| compound | space group | system | functional | remark | result |
|---|---|---|---|---|---|
| MoSi2-type Zr2Pd (100) | I4/mmm | 5.0 Å film | GGA-PBEsol | doubtful: the cell's symmetry or starting geometry may have kept it from a lower structure | density of states within about 0.2 eV of the Fermi energy 1.365 states/eV per atom |
| MoSeTe | P-3m1 | sheet, 2 layers | rev-vdW-DF2 | - | mean distance to the closest neighbouring atom 2.611 Å; distance between the outermost atomic planes 10.47 Å; average layer spacing d_avg 7.059 Å |
| orthorhombic InAl2P3 | Imm2 | neutral phosphorus-site vacancy (next to 3 Al and 1 In), 30-atom cell | r2SCAN+rVV10 | - | net magnetic moment of the simulation cell (spin only) 1 μB; highest spin magnetic moment among all atomic sites 0.064 μB |
| 1T-PtSe2 | P-3m1 | S substituting for Se, 1 in 18 | GFN1-xTB (tight binding) | - | density of states within about 0.4 eV of the Fermi energy 0.329 states/eV per atom |
| trigonal TaW2Ru9 | P-3m1 | - | GGA-PBEsol | - | density of states within about 0.4 eV of the Fermi energy 0.939 states/eV per atom |
| zinc-blende GaSb | F-43m | neutral gallium antisite on the antimony site, 32-atom cell, Ga-rich | GGA-PBE | doubtful | formation enthalpy 0.48 eV |
| tetragonal Li2PdH4 (101) | I4/mmm | 14.7 Å film | GGA-PBE | - | E_surf 0.19 J m⁻² |
| Ni2GaBi | Pmn21 | (100) surface, 8.1 Å film | GGA-PBE | - | mean distance to the closest neighbouring atom 2.493 Å; slab thickness d between the centres of the outermost atoms 6.355 Å; shortest interatomic contact 2.402 Å |
| Pt2GeSi | Pmc21 | - | PET-MAD-S 1.6 (machine-learned potential) | without LO-TO splitting | highest-frequency Γ mode without LO–TO splitting 360 1/cm |
| AlBN2 | - | 2D form | LDA | - | electron affinity 2.18 eV |
| SiH | P-3m1 | sheet, 4 layers | r2SCAN+D3(BJ) | - | electron affinity 2.98 eV |
| monoclinic Hg2ZnTe3 | C2 | cadmium replacing mercury, 1 in 8 | GGA-PBE | - | ΔE_sub -0.38 eV |